formula & space group & functional & bare plasma frequency ωpl [eV] & Fermi velocity vF (rms) [×10⁵ m/s] & figure of merit ρ0λ [×10⁻¹⁶ Ω m²] & lowest Drude plasma frequency [eV] & largest intraband plasma frequency [eV] & ρλ along the most favorable axis [×10⁻¹⁶ Ω m²] \\
\hline
Ba₃Y₂ReO₉ & P3̄m1 & r2SCAN & 0.41 & 0.93 & 297 & 0.27 & 0.46 & 242 \\
Y₄Rh₂Zn₅ & P2/m & r2SCAN & 4.00 & 4.39 & 14.7 & 3.81 & 4.21 & 13.8 \\
Ga₃Bi₂ & R3̄c & r2SCAN+rVV10 & 4.91 & 8.15 & 18.0 & 4.51 & 5.62 & 14.1 \\
Y2Cu2Au & C2/m & r2SCAN & 3.62 & 4.15 & 16.9 & 2.62 & 4.58 & 10.9 \\